Calculated properties

According to r²SCAN ΔSCF on r²SCAN+rVV10 geometries, an F atom (in ClF; bonded to Cl) of reacted ClF3 (split into ClF (on O) and 2 × F (on Hf)) on bare monoclinic-phase HfO2 (001) substrate (at a coverage of 0.95/nm²) (remark: not checked against measurements; the surface is metastable, as it has a lower form; other products may be lower) has an initial-state effect on the fluorine 1s binding-energy shift with respect to F bound to Cl in gas-phase ClF3, an average over 3 such atoms of -1.00 eV.
According to r²SCAN ΔSCF on r²SCAN+rVV10 geometries, an F atom (bonded to Nb; accepting an H bond from O; one of 5 alike) of intact adsorbed NbF5 on hydroxylated α-Al2O3(0001), with 15.3 bridging OH per nm² (coverage 0.73 per nm²) (remark: not checked against measurements; a bond of the surface opens) has an initial-state effect on the fluorine 1s binding-energy shift with respect to F bound to Nb in gas-phase NbF5, an average over 5 such atoms of -1.76 eV.
According to r²SCAN ΔSCF on r²SCAN+rVV10 geometries, an F atom (bonded to Mo; F-Mo 1.83 Å; one of 2 alike) of intact adsorbed MoF6 on bare wurtzite ZnO(10-10) surface (at a coverage of 0.75/nm²) (remark: not checked against measurements; at best metastable, as a reacted form is lower; a bond of the surface opens) has an initial-state contribution to the fluorine 1s chemical shift from fluorine bonded to molybdenum in MoF6 vapour of -1.23 eV.
According to r²SCAN ΔSCF on r²SCAN+rVV10 geometries, an F atom (bonded to C; one of 3 alike) of intact adsorbed CF3I on bare Cu(111) (coverage 1.14 per nm²) (remark: not checked against measurements) has a F 1s BE shift, initial-state part (adsorbate-free surface WF added, reference: F bonded to C in gas-phase CF3I) of 0.32 eV.
According to r²SCAN ΔSCF on r²SCAN+rVV10 geometries, an F atom (in F2N; bonded to N; one of 2 alike) of reacted NF3 (split into F2N (on As) and F (on Ga and In)) on bare In0.5Ga0.5As(110) (coverage 0.69 per nm²) (remark: not checked against measurements; the alloy is an ordered stand-in; other products may be lower) has an initial-state contribution to the fluorine 1s chemical shift from fluorine bonded to nitrogen in NF3 vapour of -1.60 eV.